{"formula": "monoclinic ZrS3", "sg": "P2_1/m", "case": "Zn atom occupying a S lattice site (Zn_S) (site 2 of 3), substitution level 1/36", "xc": "r2SCAN+D3(BJ)", "remark": "doubtful: the k-mesh, or the interpolation on it, may be too coarse", "substitution energy [eV]": 0.62}
{"formula": "monoclinic Mg2CdSe3", "sg": "Cc", "case": "As atom occupying a Se lattice site (As_Se) (site 2 of 3), substitution level 1/18", "xc": "HSE", "remark": "doubtful: it includes the strain energy of another functional's geometry", "substitution energy [eV]": 2.91}
{"formula": "monoclinic Ag2GeS3", "sg": "Cc", "xc": "PET-OMAD-S (machine-learned potential)", "bulk modulus B [GPa]": 60}
{"formula": "Bi2SeO6", "sg": "Ccce", "case": "(110) surface, 5.3 Å film", "xc": "GGA-PBEsol", "computed minimum vertical band gap [eV]": 2.955}
{"formula": "orthorhombic NbW3Mo8", "sg": "Cmmm", "xc": "MACE-MPA-0 (machine-learned potential)", "Hill-averaged shear modulus GH [GPa]": 121.7, "polycrystalline Young's modulus (Hill) [GPa]": 324.0, "polycrystalline Poisson's ratio ν (Hill average)": 0.331}
{"formula": "monoclinic Fe3Ir8", "sg": "C2/m", "case": "(100) slab, slab thickness = 12.2 Å", "xc": "HSE", "electronic density of states near the Fermi level (within about 0.2 eV) [states/eV per atom]": 0.550, "spin polarization near the Fermi level [%]": 4.17, "highest spin magnetic moment among all atomic sites [μB]": 3.604}
{"formula": "tetragonal TlS", "sg": "I4/mcm", "xc": "r2SCAN+rVV10", "remark": "doubtful: it includes the strain energy of another functional's geometry", "formation energy from the elements [eV per atom]": -0.37, "measured": "formation enthalpy = -52.72 kJ/mol (298 K)"}
{"formula": "hexagonal LaAg3Zn2", "sg": "P6/mmm", "case": "neutral Zn vacancy (V_Zn), 36-atom supercell, referenced to the pure elements", "xc": "r2SCAN+SOC", "remark": "doubtful: it includes the strain energy of another functional's geometry", "E_form [eV]": 0.97}